DFT results

- Sr2ZnN2 in I4/mmm, tetragonal: HSE06 + SOC ni at 900 K 4.8e+15 per cm³
- LiPrGe in P-62m: r2SCAN + SOC (remark: The undoped crystal's own electrons and holes change the coefficient by 10 μV/K or more up to 10²⁰ per cm³ at 300 K, up to 10²⁰ at 600 K and up to 10²¹ at 900 K, and the second set's often at heavier doping and lower temperature too. Those values, of which some even have their sign reversed, hang on the overlap, and on giving electrons and holes the same relaxation time. r2SCAN can close a real gap. In the DFT code and without spin-orbit coupling, HSE06 gives these bands no gap) ni at 300 K 1e+19 per cm³, ni at 600 K 4e+19 per cm³, ni at 900 K 1e+20 per cm³
- TbS2 in P2_1/c, monoclinic: HSE ni at 600 K 2e+15 per cm³, ni at 900 K 1e+17 per cm³
- ottemannite Sn2S3 in Pnma, orthorhombic: HSE06 + SOC ni at 600 K 1.2e+15 per cm³, ni at 900 K 1.2e+17 per cm³
- ThOS in P4/nmm, tetragonal: HSE06 + SOC ni at 900 K 3.4e+14 per cm³
- 1T-HfSe2 in P-3m1, trigonal: HSE06 + SOC ni at 600 K 8.5e+15 per cm³, ni at 900 K 3.9e+17 per cm³
- Sn5SeS4 in C2/m: r2SCAN + SOC (remark: The undoped crystal's own electrons and holes change the coefficient by 10 μV/K or more up to 10¹⁹ per cm³ at 300 K, up to 10²⁰ at 600 K and up to 10²⁰ at 900 K, and the second set's often at heavier doping and lower temperature too. Those values, of which some even have their sign reversed, hang on the gap, and on giving electrons and holes the same relaxation time. r2SCAN usually makes a gap too narrow. HSE06 gives these bands a gap of 0.13 eV) ni at 300 K 1.3e+18 per cm³, ni at 600 K 1.4e+19 per cm³, ni at 900 K 4.2e+19 per cm³
- Ag2S in Cmcm, orthorhombic: r2SCAN + SOC ni at 900 K 1.5e+16 per cm³
- beta-MgAgSb in P4/nmm: r2SCAN + SOC (remark: The undoped crystal's own electrons and holes change the coefficient by 10 μV/K or more up to 10²¹ per cm³ at 300 K, up to 10²¹ at 600 K and up to 10²¹ at 900 K, and the second set's often at heavier doping and lower temperature too. Those values hang on the overlap, and on giving electrons and holes the same relaxation time. r2SCAN can close a real gap. HSE06 gives these bands no gap) ni at 300 K 4.5e+20 per cm³, ni at 600 K 4.7e+20 per cm³, ni at 900 K 5.1e+20 per cm³
- MgHg2Cd2Te5 in I-4m2, tetragonal: r2SCAN + SOC (remark: The undoped crystal's own electrons and holes change the coefficient by 10 μV/K or more up to 10¹⁸ per cm³ at 600 K and up to 10¹⁹ at 900 K, and the second set's often at heavier doping and lower temperature too. Those values, of which some even have their sign reversed, hang on the gap, and on giving electrons and holes the same relaxation time. r2SCAN usually makes a gap too narrow. HSE06 gives these bands a gap of 0.77 eV) ni at 300 K 3.2e+14 per cm³, ni at 600 K 1e+17 per cm³, ni at 900 K 9.3e+17 per cm³
- tetragonal InTe: r2SCAN + SOC (remark: The undoped crystal's own electrons and holes change the coefficient by 10 μV/K or more up to 10¹⁹ per cm³ at 300 K, up to 10²⁰ at 600 K and up to 10²⁰ at 900 K, and the second set's often at heavier doping and lower temperature too. Those values, of which some even have their sign reversed, hang on the overlap, and on giving electrons and holes the same relaxation time. r2SCAN can close a real gap. HSE06 gives these bands a gap of 0.15 eV) ni at 300 K 1.2e+19 per cm³, ni at 600 K 2.8e+19 per cm³, ni at 900 K 5.2e+19 per cm³
- Ag2ScInO4 in P-3m1, trigonal: r2SCAN + SOC (remark: The undoped crystal's own electrons and holes change the coefficient by 10 μV/K or more up to 10¹⁸ per cm³ at 900 K, and the second set's often at heavier doping and lower temperature too. Those values hang on the gap, and on giving electrons and holes the same relaxation time. r2SCAN usually makes a gap too narrow. HSE06 gives these bands a gap of 2.16 eV) ni at 900 K 8.6e+16 per cm³
- SnAs4Se7 in P-3m1: HSE06 + SOC ni at 300 K 5.1e+15 per cm³, ni at 600 K 7.7e+17 per cm³, ni at 900 K 5.7e+18 per cm³
- SrMgSi in Pnma: HSE06 + SOC ni at 300 K 1.2e+16 per cm³, ni at 600 K 1.2e+18 per cm³, ni at 900 K 8.6e+18 per cm³
- CaAl2Si2 in P-3m1, trigonal: r2SCAN + SOC (remark: The undoped crystal's own electrons and holes change the coefficient by 10 μV/K or more up to 10²⁰ per cm³ at 300 K, up to 10²⁰ at 600 K and up to 10²¹ at 900 K, and the second set's often at heavier doping and lower temperature too. Those values, of which some even have their sign reversed, hang on the overlap, and on giving electrons and holes the same relaxation time. r2SCAN can close a real gap. HSE06 gives these bands no gap) ni at 300 K 2e+20 per cm³, ni at 600 K 2.4e+20 per cm³, ni at 900 K 3e+20 per cm³
- HoAgSn in P6_3mc, hexagonal: HSE ni at 300 K 4.1e+20 per cm³, ni at 600 K 4.2e+20 per cm³, ni at 900 K 4.6e+20 per cm³
- Ba3V2Se8 in R-3m, rhombohedral: r2SCAN + SOC (remark: The undoped crystal's own electrons and holes change the coefficient by 10 μV/K or more up to 10¹⁸ per cm³ at 900 K, and the second set's often at heavier doping and lower temperature too. Those values hang on the gap, and on giving electrons and holes the same relaxation time. r2SCAN usually makes a gap too narrow. HSE06 gives these bands a gap of 1.50 eV) ni at 600 K 2.5e+16 per cm³, ni at 900 K 1.1e+18 per cm³
- BaPdS2 in Cmcm, orthorhombic: r2SCAN + SOC (remark: The undoped crystal's own electrons and holes change the coefficient by 10 μV/K or more up to 10¹⁸ per cm³ at 300 K, up to 10¹⁹ at 600 K and up to 10²⁰ at 900 K, and the second set's often at heavier doping and lower temperature too. Those values, of which some even have their sign reversed, hang on the gap, and on giving electrons and holes the same relaxation time. r2SCAN usually makes a gap too narrow. HSE06 gives these bands a gap of 1.19 eV) ni at 300 K 9.4e+16 per cm³, ni at 600 K 6.3e+18 per cm³, ni at 900 K 3.6e+19 per cm³
- AuSn2As3 in Cc, monoclinic: HSE06 + SOC ni at 300 K 2.6e+19 per cm³, ni at 600 K 4.7e+19 per cm³, ni at 900 K 7.8e+19 per cm³
- BiSbTe3 in R3m: r2SCAN + SOC (remark: The undoped crystal's own electrons and holes change the coefficient by 10 μV/K or more up to 10¹⁹ per cm³ at 300 K, up to 10²⁰ at 600 K and up to 10²⁰ at 900 K, and the second set's often at heavier doping and lower temperature too. Those values hang on the gap, and on giving electrons and holes the same relaxation time. r2SCAN usually makes a gap too narrow. HSE06 gives these bands a gap of 0.07 eV) ni at 300 K 2.6e+18 per cm³, ni at 600 K 1.7e+19 per cm³, ni at 900 K 4.5e+19 per cm³
- Ca2ZnN2 in I4/mmm, tetragonal: r2SCAN + SOC (remark: The undoped crystal's own electrons and holes change the coefficient by 10 μV/K or more up to 10¹⁹ per cm³ at 900 K, and the second set's often at heavier doping and lower temperature too. Those values hang on the gap, and on giving electrons and holes the same relaxation time. r2SCAN usually makes a gap too narrow. HSE06 gives these bands a gap of 1.63 eV) ni at 600 K 2.2e+16 per cm³, ni at 900 K 9.8e+17 per cm³
- MgIn2Te2Se2 in C2, monoclinic: HSE06 + SOC ni at 900 K 4.5e+14 per cm³
- AgHgVO4 in C2, monoclinic: r2SCAN + SOC ni at 900 K 1.8e+16 per cm³
- BaAg2TiS4 in I222, orthorhombic: HSE06 + SOC ni at 900 K 3.7e+16 per cm³